Ti2FePdBi2 in I-42d
functional: r2SCAN meta-GGA
net magnetization: 0.00 μB per atom

Mo-Al compound Mo4Al3 in I4/mmm
functional: r2SCAN meta-GGA
net magnetization: 0.05 μB per atom

MoMn4Ga in F-43m
functional: r2SCAN meta-GGA
net magnetization: 0.00 μB per atom

KAg2IBr8 in P-1
functional: r²SCAN+rVV10
net magnetization: 0.00 μB per atom